Computed values

Formula  System  Functional  Remark  Result
β-Si3N4(10-10) with 4.5 NH2 per nm² and 4.5 NH per nm², after exchanging 3.0 NH2 per nm² for Br  1.32 nm^2 surface supercell  r2SCAN+rVV10  -  mean net atomic charge (Bader) before modification, surface Si that gains 1 added Br neighbours 3.21 e; average Bader charge on surface Si atoms with 1 added Br, after surface modification 3.10 e; initial mean bond distance to back-bonded N neighbors, intact bonds, for surface Si that takes up 1 added Br 1.733 Å; average length of the unbroken Si–N back bonds after surface modification, for surface Si atoms with 1 added Br attached 1.725 Å
a rearranged form of hydroxylated tetragonal SrTiO3(001), SrO-ended, with OH that bridge two Sr and lattice OH, after replacing 1.7 OH per nm² by Br  1.21 nm² cell  r2SCAN+rVV10  -  mean net atomic charge (Bader) before modification, surface Sr that gains 1 added Br neighbours 1.63 e; average Bader charge on surface Sr atoms with 1 added Br, after surface modification 1.62 e; initial mean bond distance to back-bonded O neighbors, intact bonds, for surface Sr that takes up 1 added Br 2.613 Å; average length of the unbroken Sr–O back bonds after surface modification, for surface Sr atoms with 1 added Br attached 2.598 Å
initially bare GaN(10-10), after adsorbing 8.1 Cl per nm²  0.99 nm² cell  r2SCAN+rVV10  a rebuilt layer, which a real surface needn't reach  mean net atomic charge (Bader) before modification, surface Ga that gains 1 added Cl neighbours 1.62 e; average Bader charge on surface Ga atoms with 1 added Cl, after surface modification 1.66 e; initial mean bond distance to back-bonded N neighbors, intact bonds, for surface Ga that takes up 1 added Cl 1.909 Å; average length of the unbroken Ga–N back bonds after surface modification, for surface Ga atoms with 1 added Cl attached 1.901 Å